At the r²SCAN+rVV10 level, a free-standing (101) film of 6 cation layers cut from tetragonal (P42/nmc) Hf0.5Zr0.5O2 (indexed on a 3.6 × 3.6 × 5.2 Å cell, Hf and Zr in alternate planes, bare, doped with 1 Be for Hf and 1 O vacancy per 45 Å² cell, dopants in the outermost cation layer) (remark: not checked against measurements; the doped film is only metastable) shows an average ECN of Be of 3.0, an average Be bond length of 1.565 angstrom, an average Bader charge on the beryllium atoms of 1.73 e, a smallest separation between beryllium and a vacant oxygen site of 3.34 angstrom and a mean per-bond change in bond vector at large distances from the dopants of 0.01 angstrom.